Simulation summary

Q: What does revPBE give for Cu (copper)?
A: The electronic DOS in a window of about ±0.2 eV centered on the Fermi energy is 0.309 states/eV per atom, the ⟨v_F⟩ is 10.83 10⁵ m/s, the G_VRH is 47.53 GPa, the Young's modulus E in the Hill approximation is 126.7 GPa, the elastic constant C11 is 159.7 GPa and the elastic constant C12 is 110.2 GPa.
Experiment gives Cu (Fm-3m) a shear modulus of 46.4 GPa (annealed), a Young's modulus of 124 GPa (wire), a C11 of 170 GPa (fcc, single crystal, listed beside 0 K calculations) and a C12 of 121 GPa (fcc, single crystal, 298 K).

Q: What does GGA-PBEsol give for CeB3C3 (R3m) (+1.5% biaxial strain in the (0001) plane) (remark: doubtful)?
A: The electronic DOS in a window of about ±0.2 eV centered on the Fermi energy is 0.585 states/eV per atom.

Task: estimate the GGA-PBEsol result for Ga3NPAs (Cm) ((001) in-plane biaxial strain of +2%).
Answer: electronic DOS in a window of about ±0.2 eV centered on the Fermi energy 0.011 states/eV per atom, strain energy per atom 7.276 meV atom⁻¹ and average in-plane stress (σ_xx + σ_yy)/2 (tensile > 0) 3.296 GPa

Task: estimate the PBE+D3(BJ) result for VSnS4 (P-3m1) (-2% [1-100] uniaxial strain) (remark: doubtful).
Answer: electronic DOS in a window of about ±0.2 eV centered on the Fermi energy 0.261 states/eV per atom and spin polarisation of the electronic states near the Fermi level 91.43 %

Task: estimate the GGA-PBEsol result for AlSi2S6 (C222).
Answer: electronic DOS in a window of about ±0.2 eV centered on the Fermi energy 0.672 states/eV per atom

Task: estimate the GGA-PBE result for TiFe3Co2 (Cmmm) (-1% biaxial strain in the (010) plane) (remark: doubtful).
Answer: electronic DOS in a window of about ±0.2 eV centered on the Fermi energy 0.765 states/eV per atom, spin polarisation of the electronic states near the Fermi level -43.95 %, largest on-site spin moment 2.416 μ_B, strain energy per atom 2.648 meV atom⁻¹ and average in-plane stress (σ_xx + σ_yy)/2 (tensile > 0) -3.275 GPa

Task: estimate the GGA-PBEsol result for NbZr2CGe2 (I-4m2) (remark: doubtful).
Answer: electronic DOS in a window of about ±0.2 eV centered on the Fermi energy 0.650 states/eV per atom

Q: What does GGA-PBE give for Sc2Ru3Fe3C2 (P-4m2)?
A: The electronic DOS in a window of about ±0.2 eV centered on the Fermi energy is 0.927 states/eV per atom, the spin polarisation of the electronic states near the Fermi level is -48.55 % and the largest on-site spin moment is 0.984 μ_B.

Q: What does LDA give for beta-brass (CuZn) (Pm-3m)?
A: The electronic DOS in a window of about ±0.2 eV centered on the Fermi energy is 0.252 states/eV per atom and the ⟨v_F⟩ is 12.80 10⁵ m/s.

Q: What does GGA-PBEsol give for ordered Ta0.5Nb0.5As (R-3m)?
A: The electronic DOS in a window of about ±0.2 eV centered on the Fermi energy is 0.835 states/eV per atom and the ⟨v_F⟩ is 5.001 10⁵ m/s.

Q: What does LDA give for ReFe3N (Pm-3m)?
A: The electronic DOS in a window of about ±0.2 eV centered on the Fermi energy is 1.574 states/eV per atom, the spin polarisation of the electronic states near the Fermi level is 42.59 % and the largest on-site spin moment is 0.947 μ_B.

Q: What does GGA-PBE give for ScFeRh (Imma) (+3% biaxial strain in the (001) plane, other dimensions held)?
A: The electronic DOS in a window of about ±0.2 eV centered on the Fermi energy is 0.830 states/eV per atom, the spin polarisation of the electronic states near the Fermi level is -5.77 %, the largest on-site spin moment is 2.431 μ_B and the average in-plane stress (σ_xx + σ_yy)/2 (tensile > 0) is 7.701 GPa.

Q: What does LDA give for CuAl3 (Pm-3m)?
A: The electronic DOS in a window of about ±0.2 eV centered on the Fermi energy is 0.352 states/eV per atom and the ⟨v_F⟩ is 12.21 10⁵ m/s.

Task: estimate the AM05 result for ordered Cd0.75Zn0.25Te (Cmmm).
Answer: electronic DOS in a window of about ±0.2 eV centered on the Fermi energy 0.299 states/eV per atom

Q: What does PW91 give for InGaNAs (R3m) (-1% [0001] uniaxial strain)?
A: The electronic DOS in a window of about ±0.2 eV centered on the Fermi energy is 0.099 states/eV per atom.

Task: estimate the r²SCAN result for Ba2ZrNbO6 (P4/mmm) (-4.5% [001] uniaxial strain).
Answer: electronic DOS in a window of about ±0.2 eV centered on the Fermi energy 0.206 states/eV per atom

Q: What does LDA give for AgTl (P4/mmm) (lattice fixed to that of AgCd)?
A: The electronic DOS in a window of about ±0.2 eV centered on the Fermi energy is 0.318 states/eV per atom, the G_VRH is 12.48 GPa, the Young's modulus E in the Hill approximation is 36.51 GPa, the elastic constant C11 is 193.3 GPa, the elastic constant C12 is 155.0 GPa and the elastic constant C13 is 182.6 GPa.

Q: What does GGA-PBE give for PtAg3 (Pm-3m) (remark: doubtful)?
A: The electronic DOS in a window of about ±0.2 eV centered on the Fermi energy is 0.289 states/eV per atom.

Task: estimate the AM05 result for ordered Pd2Ge0.5Si0.5 (P-6m2) (at 2.5 GPa).
Answer: electronic DOS in a window of about ±0.2 eV centered on the Fermi energy 0.464 states/eV per atom

Task: estimate the LDA result for IrNi3Si4 (Pm).
Answer: electronic DOS in a window of about ±0.2 eV centered on the Fermi energy 0.273 states/eV per atom

Q: What does revTPSS give for AuSn8Sb (C222) ((001) in-plane biaxial strain of +2.25%)?
A: The electronic DOS in a window of about ±0.2 eV centered on the Fermi energy is 0.486 states/eV per atom.

Task: estimate the GGA-PBEsol result for SrMn2ZrO6 (P4/mmm) (at 12 GPa).
Answer: electronic DOS in a window of about ±0.2 eV centered on the Fermi energy 0.365 states/eV per atom, spin polarisation of the electronic states near the Fermi level -54.49 % and largest on-site spin moment 2.051 μ_B

Q: What does GGA-PBEsol give for B1 scandium(III) nitride?
A: The electronic DOS in a window of about ±0.2 eV centered on the Fermi energy is 0.031 states/eV per atom, the G_VRH is 166.3 GPa, the Young's modulus E in the Hill approximation is 396.4 GPa, the elastic constant C11 is 429.3 GPa, the elastic constant C12 is 106.4 GPa and the elastic constant C44 is 169.7 GPa.

Task: estimate the GGA-PBEsol result for HfZr2TiN4 (P2/m).
Answer: electronic DOS in a window of about ±0.2 eV centered on the Fermi energy 0.377 states/eV per atom

Task: estimate the GGA-PBEsol result for ZrNbBSi (R3m).
Answer: electronic DOS in a window of about ±0.2 eV centered on the Fermi energy 0.371 states/eV per atom and ⟨v_F⟩ 3.909 10⁵ m/s

Q: What does GGA-PBE give for Al2Ti (Immm)?
A: The electronic DOS in a window of about ±0.2 eV centered on the Fermi energy is 0.978 states/eV per atom, the ⟨v_F⟩ is 3.186 10⁵ m/s, the orientationally averaged unscreened plasma frequency is 4.919 eV and the ρ_0λ averaged over transport directions is 8.924 10⁻¹⁶ Ω m².

Task: estimate the r²SCAN result for NiCuAl2 (P4/mmm).
Answer: electronic DOS in a window of about ±0.2 eV centered on the Fermi energy 0.217 states/eV per atom and ⟨v_F⟩ 9.685 10⁵ m/s

Task: estimate the PW91 result for Ni6GaSi2 (P-62m).
Answer: electronic DOS in a window of about ±0.2 eV centered on the Fermi energy 0.604 states/eV per atom

Task: estimate the r²SCAN result for Ta6CN2 (P312) (-0.8% biaxial strain in the (10-10) plane).
Answer: electronic DOS in a window of about ±0.2 eV centered on the Fermi energy 0.279 states/eV per atom, strain energy per atom 3.294 meV atom⁻¹ and average in-plane stress (σ_xx + σ_yy)/2 (tensile > 0) -4.762 GPa

Q: What does LDA give for TiPdTe4 (P-3m1)?
A: The electronic DOS in a window of about ±0.2 eV centered on the Fermi energy is 0.529 states/eV per atom.

Q: What does LDA give for TaReS4 (P-6m2) (at 6 GPa)?
A: The electronic DOS in a window of about ±0.2 eV centered on the Fermi energy is 0.699 states/eV per atom.

Q: What does GGA-PBEsol give for HfSnSe4 (R-3m)?
A: The electronic DOS in a window of about ±0.2 eV centered on the Fermi energy is 0.374 states/eV per atom.